Q: What does r2SCAN give for ordered ZnSe0.25Te0.75 (space group No. 166) (remark: without LO-TO splitting)?
A: The highest zone-center phonon frequency is 154 cm⁻¹.

Task: estimate the LDA result for ScInPbI6 (space group No. 149) (remark: without LO-TO splitting).
Answer: highest zone-center phonon frequency 202 cm⁻¹